DFT results

Ag3CuAu8 [C222] was studied in DFT-r2SCAN (remark: doubtful), where its b-axis length equals 9.736 Å.